Within r2SCAN+rVV10, HgZn2Te3 (Imm2) is found to have a formation energy of -0.41 eV/atom.

NaO6Sn2Y (P2_1/c) (NM calculation) was studied in r2SCAN+U, where its formation energy equals -2.30 eV/atom.

Ca2O4Zr (Pbca) was studied in r²SCAN, where its formation energy equals -3.46 eV/atom.

Within r2SCAN+rVV10, Cu2GeSeTe2 (Cmc2_1) is found to have a formation energy of -0.12 eV/atom.

Within r2SCAN+rVV10, melilite-type Ba2CdGe2O7 is found to have a formation energy of -2.34 eV/atom.

Ga2Mn2S5 (P-3m1) was studied in r2SCAN+U+rVV10, where its formation energy equals -0.95 eV/atom.

AsAu12Bi16La11 (P1) was studied in GGA-PBEsol, where its formation energy equals -0.75 eV/atom.

AgAsCu2S4 (I-42m) was studied in HSE, where its formation energy equals -0.26 eV/atom.